First-principles data

Formula; Case; Theory; Remark; Result
glassy Si33.33O66.67; thallium substituting for silicon, mean over sites; HSE06; "this method failed its lab check; a learned potential made the glass; HSE06 spreads holes too much in silica"; "(0/−) level relative to the valence band maximum 2.08 eV; (0/−) level's depth below the conduction band minimum 5.42 eV; (−/2−) level relative to the valence band maximum 6.48 eV; (−/2−) level's depth below the conduction band minimum 1.02 eV"
glassy 83.7HfO2-11Ta2O5-5.2Nb2O5 (mol%); -; r2SCAN; a learned potential made the glass; ε(0) 19.639
glassy Hf0.67Zr0.33O1.607N0.262; -; r2SCAN+rVV10; a learned potential made the glass; "harmonic specific heat at 500 K 0.357 J g⁻¹ K⁻¹; harmonic specific heat at 600 K 0.369 J g⁻¹ K⁻¹"
glassy Si0.52Y0.21Mg0.17Al0.1O1.218N0.305; -; r2SCAN+rVV10; a learned potential made the glass; "minimum thermal conductivity κ_min at 300 K from the Cahill model 1.2 W/m·K; Cahill-Pohl minimum thermal conductivity at high temperature 1.5 W/m·K; longitudinal elastic wave speed 6.71 km s⁻¹; shear wave velocity 3.68 km s⁻¹"